First-principles data

1. monoclinic HfO2 in P21/c, Y on Hf's site next to Zr on Hf's site, charge +1, spin 1, about C1 symmetry, nucleus: Y with 7 O at 2.16 to 2.37 Å, part of the defect, 2.37 Å from the atom with the most spin: DD-PBE0 on HSE06 geometries Voronoi atomic spin population ρ -0.005 electrons